DFT results

## ordered Zr₀.₅Ti₀.₅Si (Pmn2₁, no. 31), +1% biaxial strain in the (010) plane
PET-OMat-S (machine-learned potential) results
energy difference ΔE with respect to the unstrained lattice: 2.484 meV/atom
average in-plane stress (tensile positive): 2.501 GPa

## monoclinic ZrO₂ (P2₁/c, no. 14), +2.4% shear strain between [010] and [001]
rigid-ion Morse (force field) results
energy difference ΔE with respect to the unstrained lattice: 3.205 meV/atom
shearing stress (τ): 3.626 GPa

## Ruddlesden-Popper Sr2SnO4 (I4/mmm), +2.4% biaxial strain in the (100) plane
SevenNet-0 (machine-learned potential) results
energy difference ΔE with respect to the unstrained lattice: 13.32 meV/atom
average in-plane stress (tensile positive): 5.559 GPa

## Cr₂HfCN₂ (I4/mmm, no. 139), +2.25% shear strain between [110] and [001]
MACE-MPA-0 (machine-learned potential) results
remark: not the ground state
energy difference ΔE with respect to the unstrained lattice: 0.131 meV/atom
shearing stress (τ): 0.592 GPa

## GeSi₂O₆ (C2, no. 5), +2.4% uniaxial strain along [100], other dimensions held
MACE-MPA-0 (machine-learned potential) results
energy difference ΔE with respect to the unstrained lattice: 1.986 meV/atom
uniaxial stress σ (positive in tension): 1.929 GPa

## Ca₃PbF₈ (P4/mmm, no. 123), +3.6% shear strain between [110] and [001]
PET-MAD-S 1.6 (machine-learned potential) results
energy difference ΔE with respect to the unstrained lattice: 1.804 meV/atom
shearing stress (τ): 1.089 GPa

## zinc-blende HgSe, +1.5% biaxial strain in the (001) plane
LDA results
energy difference ΔE with respect to the unstrained lattice: 1.354 meV/atom
average in-plane stress (tensile positive): 0.548 GPa

## GaAlAsSb (Pmm2), -3% biaxial strain in the (001) plane
GGA-PBEsol results
energy difference ΔE with respect to the unstrained lattice: 14.74 meV/atom
average in-plane stress (tensile positive): -3.150 GPa

## TiSnS4, sheet, +2.4% biaxial strain in its plane
WC results
energy difference ΔE with respect to the unstrained lattice: 9.332 meV/atom
average in-plane stress (tensile positive): 1.832 N/m

## Sn₄Si₄C₅Ge₃ (Pm, no. 6), -2.25% biaxial strain in the (100) plane
GGA-PBEsol results
remark: doubtful
energy difference ΔE with respect to the unstrained lattice: 12.81 meV/atom

## SnSiO4 (P-421m), -0.75% biaxial strain in the (001) plane
MACE-MPA-0 (machine-learned potential) results
energy difference ΔE with respect to the unstrained lattice: 1.250 meV/atom
average in-plane stress (tensile positive): -2.677 GPa

## ordered Mg₀.₅Zn₀.₅Al₂O₄ (Cm, no. 8), +1.5% biaxial strain in the (001) plane, other dimensions held
GGA-PBE results
energy difference ΔE with respect to the unstrained lattice: 5.194 meV/atom
average in-plane stress (tensile positive): 5.720 GPa

## CaIn (Pm-3m), +1% uniaxial strain along [111]
PET-MAD-S 1.6 (machine-learned potential) results
energy difference ΔE with respect to the unstrained lattice: 0.751 meV/atom
uniaxial stress σ (positive in tension): 0.825 GPa

## Ge₃Hf₃N₈ (P6̄, no. 174), -1% biaxial strain in the (0001) plane
PET-OMat-S (machine-learned potential) results
energy difference ΔE with respect to the unstrained lattice: 2.283 meV/atom
average in-plane stress (tensile positive): -2.452 GPa

## InAlBi2 (R3m), -0.8% biaxial strain in the (0001) plane
GGA-PBEsol results
energy difference ΔE with respect to the unstrained lattice: 1.269 meV/atom
average in-plane stress (tensile positive): -0.644 GPa

## Ba₃ZrTi₂O₉ (Cmm2, no. 35), +0.8% biaxial strain in the (100) plane
PET-MAD-S 1.6 (machine-learned potential) results
energy difference ΔE with respect to the unstrained lattice: 1.405 meV/atom
average in-plane stress (tensile positive): 2.056 GPa

## ordered Zr₀.₄Ti₀.₆N (C2/m, no. 12), +3% uniaxial strain along [001]
PET-OMAD-S (machine-learned potential) results
energy difference ΔE with respect to the unstrained lattice: 7.832 meV/atom
uniaxial stress σ (positive in tension): 8.119 GPa

## MnFeCo₂Ni₄ (C2/m, no. 12), -3.6% uniaxial strain along [001], other dimensions held
PET-OMat-S (machine-learned potential) results
energy difference ΔE with respect to the unstrained lattice: 16.48 meV/atom
uniaxial stress σ (positive in tension): -13.64 GPa

## Be2Zn2STe3 (Cm), +3% biaxial strain in the (001) plane, other dimensions held
AM05 results
energy difference ΔE with respect to the unstrained lattice: 15.88 meV/atom
average in-plane stress (tensile positive): 3.484 GPa

## VMoN₂ (P6̄m2, no. 187), +1% biaxial strain in the (0001) plane
MACE-MPA-0 (machine-learned potential) results
energy difference ΔE with respect to the unstrained lattice: 3.259 meV/atom
average in-plane stress (tensile positive): 5.367 GPa

## CuAu-ordered GaSb₀.₅As₀.₅, +1.6% biaxial strain in the (110) plane
LDA results
energy difference ΔE with respect to the unstrained lattice: 3.801 meV/atom
average in-plane stress (tensile positive): 1.507 GPa

## ordered ZnTe₀.₂₅S₀.₂₅Se₀.₅ (P3m1, no. 156), -1% biaxial strain in the (0001) plane
LDA results
energy difference ΔE with respect to the unstrained lattice: 2.307 meV/atom
average in-plane stress (tensile positive): -1.439 GPa

## GaBP₂ (R3m, no. 160), +1% uniaxial strain along [0001], other dimensions held
rSCAN results
energy difference ΔE with respect to the unstrained lattice: 1.358 meV/atom
uniaxial stress σ (positive in tension): 2.864 GPa

## BiSbTe₂ (P3m1, no. 156), -2.4% biaxial strain in the (0001) plane
MACE-MPA-0+D3(BJ) (machine-learned potential) results
energy difference ΔE with respect to the unstrained lattice: 6.142 meV/atom
average in-plane stress (tensile positive): -1.274 GPa